Q: What does r²SCAN + spin-orbit coupling give for AlCrV2O6 (R3)?
A: The orbital moment μ_L of Cr for spins parallel to the c axis is -0.024 μ_B and the μ_orb of Cr (spins ∥ a) is -0.023 μ_B.

Task: estimate the r²SCAN+rVV10 result for monoclinic sodium calcium neptunium telluride Na₂CaNpTe₄ (P2/m).
Answer: nearest-neighbour Np–Te distance 3.02 Å, nearest-neighbour Ca–Te distance 3.15 Å and nearest-neighbour Na–Te distance 3.17 Å

Task: estimate the r²SCAN result for monoclinic SrGe₃S₄ (Pm).
Answer: conduction-band effective mass 0.33 m_0

Q: What does r²SCAN give for cubic NiGaSn intermetallic (F4̄3m)?
A: The Ni 3d PDOS at E_F (states/eV/Ni atom) is 0.26, the Ga 4s PDOS at E_F (states/eV/Ga atom) is 0.050, the Ga 4p PDOS at E_F (states/eV/Ga atom) is 0.24, the Sn 5s PDOS at E_F (states/eV/Sn atom) is 0.043 and the Sn 5p PDOS at E_F (states/eV/Sn atom) is 0.29.

Q: What does r²SCAN give for Pd7AuGe2 (I4/mmm)?
A: The N(E_F) including spin-orbit coupling is 0.35 per eV per atom.

Q: What does r²SCAN give for orthorhombic HfPd₃Au₂ intermetallic (Cmmm)?
A: The single-crystal elastic constant C44 is 80.0 GPa, the single-crystal elastic constant C55 is 92.0 GPa and the single-crystal elastic constant C66 is 71.2 GPa.

Q: What does r²SCAN+rVV10 give for KNaAl2Br8 (R-3)?
A: The atomic volume is 31 Å^3/atom.

Task: estimate the r²SCAN result for rhombohedral holmium beryllium arsenide HoBe₃As₃ (R3̄).
Answer: electron mass m* in the basal (ab) plane 0.34 m_0 and m_e* along c 0.97 m_0

Task: estimate the r²SCAN result for monoclinic NbCoPt₆ intermetallic (C2/m).
Answer: average Nb Bader charge 1.73 e, average Co Bader charge 0.74 e and average Pt Bader charge -0.41 e

Q: What does r²SCAN shifted to the HSE06 gap give for SrBe2F6 (C2/c)?
A: The photon energy hν at the 1 per micron onset of direct absorption is 9.88 eV, the calculated absorption edge offset above E_g is 0.23 eV, the photon energy hν at the 10 per micron onset of direct absorption is 10.97 eV, the direct optical absorption coefficient α at λ = 589 nm is 0.00 per μm and the limiting efficiency of a 0.5-micrometre-thick solar cell based on the direct absorption spectrum is 0.0 %.

Q: What does HSE06 give for AuPS4 (P-1)?
A: The calculated E_g^dir is 2.33 eV, the bandgap calculated with spin–orbit coupling (SOC) is 1.90 eV and the calculated direct gap E_g,dir with spin-orbit coupling included is 2.36 eV.

Task: estimate the r²SCAN+rVV10 result for AgSn2Sb (R-3m).
Answer: EFG V_zz (Ag) 1.40 ×10²¹ V/m², EFG asymmetry parameter η at the Ag site 0.00, EFG V_zz (Sn) 1.23 ×10²¹ V/m², EFG asymmetry parameter η at the Sn site 0.00, EFG V_zz (Sb) 4.65 ×10²¹ V/m² and EFG asymmetry parameter η at the Sb site 0.00

Q: What does r²SCAN+rVV10 give for C10H21ClCuN3Si (P-1)?
A: The atomic volume is 9 Å^3/atom.

Task: estimate the r²SCAN result for rhombohedral lanthanum zinc tin oxide La₂ZnSnO₆ (R3̄).
Answer: EFG V_zz (La) 15.6 ×10²¹ V/m², EFG asymmetry parameter η at the La site 0.00, La quadrupolar coupling constant C_Q (absolute value) 77.5 MHz, highest nuclear quadrupole resonance frequency of lanthanum 16.6 MHz, EFG V_zz (Zn) 1.38 ×10²¹ V/m² and EFG asymmetry parameter η at the Zn site 0.00

Q: What does r²SCAN+U+rVV10 give for CrNp2Cl8 (C2/m)?
A: The hole mass m_h along the layers is 3.1 m_0, the m*_DOS,h is 5.6 m_0, the effective density of states at the valence band edge at 300 K is 3.3e+20 cm^-3, the ΔE to next VB (same spin) is 1.23 eV and the energy spacing ΔE between the α- and β-spin valence-band tops is 0.36 eV.

Task: estimate the r²SCAN shifted to the HSE06 gap result for orthorhombic potassium calcium copper fluoride KCaCuF₆ (Imma).
Answer: refractive index along the a axis at 589 nm 1.61, refractive index at 589 nm for light polarized along b 1.60 and refractive index along the c axis at 589 nm 1.65